Q: What does HSE06//r2SCAN+rVV10 give for initially bare monoclinic HfO2(-111), after adsorbing 6.9 HBr per nm² (1.31 nm² cell) (remark: a rebuilt layer, which a real surface needn't reach)?
A: The E_VBM − E_vac for the upper half of the slab is -7.76 eV and the local LUMO energy in the slab's upper half (vacuum level as zero) is -3.33 eV.

Task: estimate the r2SCAN+rVV10 result for AlN(10-10), with one F on each top Al and one H on each top N (0.93 nm² supercell).
Answer: E_VBM − E_vac for the upper half of the slab -8.54 eV and local LUMO energy in the slab's upper half (vacuum level as zero) -3.28 eV